Within MACE-MPA-0 (machine-learned potential), CuAl2B6 in C2/m, monoclinic is found to have a lowest optical-branch frequency at the BZ center (negative for an imaginary mode) of -35.56 cm⁻¹.

Within PET-OMat-S (machine-learned potential), RuRhAl2 in P4/mmm (remark: without LO-TO splitting) is found to have a highest-frequency Γ mode without LO–TO splitting of 338 cm⁻¹.